Computed values

HSE06 gives the Be_Ga–Mg_Ga pair in hexagonal GaN (total magnetization (μB): 1 for q = +1, 0 for q = 0) (remark: one charge is never the lowest (negative U); the spin is unsure; from an extrapolated curve; such barriers missed their lab check, and real ones can be far lower) a Marcus barrier for conduction-band electron capture by the +1 charge state of 0.64 eV and a Marcus barrier for hole capture in charge state 0 of 0.09 eV.
r2SCAN ΔSCF on r2SCAN+rVV10 geometries gives a Mo atom (in C6H18MoN3; bonded to 3 N, and to O of the surface) of the adsorbed product of the step O-H* + Mo(NMe2)4 → O-Mo(NMe2)3* + HNMe2 on α-cristobalite SiO2 (101) with silanol number αOH = 4.9 nm⁻² (single silanols) (surface coverage 0.61 nm⁻²) (remark: not checked against measurements; the product may have lower forms; less sure for a transition metal in a compound) a core-level Mo 3d5/2 binding-energy shift (relative to Mo bonded to 4 N in gaseous Mo(NMe2)4) of 1.09 eV, an initial-state part of the Mo 3d5/2 shift (relative to Mo bonded to 4 N in gaseous Mo(NMe2)4) of 1.58 eV and a final-state (screening) part of the Mo 3d5/2 shift (relative to Mo bonded to 4 N in gaseous Mo(NMe2)4) of -0.49 eV.
detailed balance with unit sticking on r2SCAN+rVV10//rev-vdW-DF2 predicts that Hhfac adsorbed on Al/Cu-terminated θ-CuAl2(101) (Hhfac: hexafluoroacetylacetone (enol)) (remark: the same calculation in rev-vdW-DF2 missed its lab check on binding energies) has a log10(k_des/s⁻¹) at 200 °C of -5.6, a log10(k_des/s⁻¹) at 300 °C of -1.4 and a log10(k_des/s⁻¹) at 400 °C of 1.4.
ωB97X-D3(BJ) gives an intermediate of the gas-phase ligand exchange Ir(acac)(cod) + AlI3 → Ir(cod)I + Al(acac)I2 (singlet, with both the old and the new bonds; acac: acetylacetonate, cod: 1,5-cyclooctadiene) a d(Al–O) for the bond formed by the reaction of 1.75 angstrom and a Mayer bond index of the Al-O bond that the reaction creates of 0.87.
rev-vdW-DF2 predicts that surface-bound SiF2N(CH3)2 on (210)-oriented HfSi (silicon termination, axial lengths b < c < a) (remark: this method missed its lab check) has a formation energy against CH4(g), NH3(g), SiH4(g), HF(g) and H2(g) of -2.63 eV.
GGA-PBEsol predicts that Sn on Ta's site next to a vacancy of Ta in θ-TaN in P-6m2 (in the lowest form on its migration path) (remark: not checked against measurements) has a site-projected magnetic moment at the solute, μ_solute of 0.0 μ_B and a defect-induced change in total magnetic moment of 0.0 μ_B.
ωB97M-V/SMD//B3LYP-D4 with no outer waters gives aqueous [Ge(C2H4NO2)2(OH)3]⁻ (octahedral, singlet, ligand bound by 2 amine N and 1 carboxyl O; ligand, in any protonation state: glycinate) an IAO partial charge of Ge of 1.63 e, a mean intrinsic atomic orbital charge per glycinate ligand of -0.51 e, an average intrinsic atomic orbital (IAO) charge per OH ligand of -0.54 e and an intrinsic atomic orbital (IAO) charge of the most positive hydrogen of 0.392 e.
RPBE-D3(0) on r2SCAN+rVV10 geometries predicts that one HF molecule on free-standing graphene with a four-atom hole (one C and its three neighbours) (remark: r2SCAN+rVV10 missed its lab check on the few such cases measured; assumes that the spin changes freely; partly strain, at r2SCAN+rVV10's lattice constant) has an Ea for membrane permeation (from the physisorbed state) of 2.76 eV.
r²SCAN gives Ti-site Ga in amorphous TiSi (unweighted average over sites) (remark: not checked against measurements; a learned potential made the glass; some hops differ from the host atom's; only 2 sites gave a value; sites were chosen for an easy hop of the host's atom) a solute–vacancy binding energy for an adjacent Ti vacancy (positive = attraction) of -0.39 eV.
r2SCAN+rVV10 predicts that a Hf atom (bonded to 4 F, and to 2 O of the surface) of intact adsorbed HfF4 on hydroxylated m-ZrO2(-111) at a bridging OH coverage of 4.5 nm⁻² (surface coverage 0.75 nm⁻²) (remark: a bond of the surface opens) has a minimum bond distance r_min(Hf–F) of 1.92 angstrom, a longest Hf–F bond of 2.04 angstrom, a length of the shortest bond from hafnium to surface oxygen of 2.14 angstrom, a maximum bond length r_max(Hf–O_surf) of 2.17 angstrom and a z − z(top heavy atom of the adsorbate-free surface) of 1.2 angstrom.
GGA-PBEsol gives randomly distributed Cl_Si substitutional defects in TiSi2 in No. 70 (6.2 defects per 100 lattice sites, i.e. 9% of the Si sublattice) a typical Cl–Cl nearest-neighbor distance of 3.05 angstrom, a typical distance d(Cl–Ti) to the closest Ti atom of 2.49 angstrom, a typical distance d(Cl–Si) to the closest Si atom of 2.69 angstrom, a typical Ti–Ti nearest-neighbor distance of 3.14 angstrom, a typical distance d(Ti–Si) to the closest Si atom of 2.54 angstrom and a typical Si–Si nearest-neighbor distance of 2.48 angstrom.
rev-vdW-DF2 predicts that the reaction NH3* → NH2* + H* on Si/Ti-terminated Ti5Si3(0001) (remark: not checked against measurements; the program warned about an electronic state) has an energy of reaction with all species adsorbed separately of -1.66 eV.